DFT results

formula, space group, functional, result
antifluorite Rb2Te, Fm-3m, r2SCAN+rVV10, distance to the next valence band 0.00 eV
C11H14N3O5P, P-1, r2SCAN+rVV10, distance to the next valence band 0.07 eV
AuMn4SiC2, "P-6m2, no. 187", DFT-r2SCAN, nearest neighbours (Mn–C) 1.97 Å; nearest neighbours (Mn–Si) 2.52 Å; nearest neighbours (Mn–Au) 2.78 Å
KBe2(BO3)F2, R-3c, DFT-r2SCAN, mean electron effective mass 0.59 electron masses
LaTaO3(TeO3), P-1, r2SCAN+SOC, valence spin splitting 0.00 meV; valence spin splitting coefficient α 0.00 eV Å; conduction spin splitting 0.00 meV; conduction spin splitting coefficient α 0.00 eV Å
KCuCdF6, Imma, DFT-r2SCAN, mean Bader basin volume (K) 20.6 Å³; mean Bader basin volume (Cu) 6.9 Å³; mean Bader basin volume (Cd) 14.2 Å³; mean Bader basin volume (F) 14.4 Å³
Na2SbO6H5, "P-1, no. 2", r2SCAN shifted to the HSE06 gap, onset of direct absorption at 1 per μm 5.44 eV; calculated onset above band gap 0.18 eV; onset of direct absorption at 10 per μm 6.42 eV; direct absorption at 589 nm 0.00 per μm; efficiency of an ideal solar cell 0.5 μm thick by direct absorption 0.0 %
YSc3Ga2, Pmc21, DFT-r2SCAN, "electrons per atom (filled shells, Y 4d) 2.0; band centre from the Fermi level (filled shells, Y 4d) -1.40 eV; electrons per atom (filled shells, Sc 3d) 1.7; band centre from the Fermi level (filled shells, Sc 3d) -1.12 eV; electrons per atom (filled shells, Ga 4s) 1.3; band centre from the Fermi level (filled shells, Ga 4s) -6.20 eV"
Ga2ZnBr8, "C2/m, no. 12", r2SCAN+rVV10, quadrupole coupling size (Ga) 16.2 MHz; highest NQR line (Ga) 9.20 MHz
Ga3Rh2Co, "P4/mmm, no. 123", DFT-r2SCAN, bulk modulus 196 GPa
OsTlNaCl6, "C2, no. 5", r2SCAN+rVV10, largest spin moment within a sphere 1.17 μB
Sc2PdPt3Si4, P-4m2, DFT-r2SCAN, mean Bader basin volume (Sc) 11.6 Å³; mean Bader basin volume (Pd) 17.9 Å³; mean Bader basin volume (Pt) 25.3 Å³; mean Bader basin volume (Si) 11.4 Å³